Calculated properties

FeNbO3F2 (Cmcm) by PBE+U → net magnetization 0.00 μ_B/atom
RbCoGe3O8 (C2) by PBE+U → net magnetization 0.00 μ_B/atom
Na2Mn2Sb2O7 (P-3m1) by DFT-r2SCAN → net magnetization 0.61 μ_B/atom
hexagonal CsFeF3 (P63/mmc) by DFT-r2SCAN → net magnetization 0.54 μ_B/atom [measured: saturation moment per atom 0.262 μB (6H hexagonal perovskite, 4.2 K)]